Simulation summary

Calculations on intermetallic Ti4Co5Cu(110) in P4/mmm (8.4 Å thick) with DFT-HSE06 yield a calculated E_gap of 0.00 eV.
With DFT-HSE06, we obtain for the (001) surface of NaCuZrTe3 in Pnma (10.8 Å film) a calculated smallest direct gap of 0.887 eV.
Calculations on a neutral palladium vacancy (site 2 of 5) in chromium palladium telluride CrPd14Te in P4/mmm (32-atom supercell) with DFT-r2SCAN yield a density of electronic states g(E) within roughly 0.4 eV on either side of the Fermi level of 1.169 states/eV per atom, a spin polarization ratio near the Fermi energy of 22.87 % and a maximum local spin moment of 3.560 μB.
With DFT-PBEsol, we obtain for a lithium atom occupying a zinc lattice site in cesium magnesium zinc arsenide CsMg2Zn2As3 in Pmmm (substitution level 1/8) a ΔE_sub of -0.17 eV.